Computed values

* cubic elpasolite Cs2KMnF6: revPBE formation enthalpy -2.62 eV/atom
* Cs2AgBiCl6 double perovskite (Fm-3m), on the r2SCAN+rVV10 structure: PBEsol-1/2 computed smallest direct gap 4.01 eV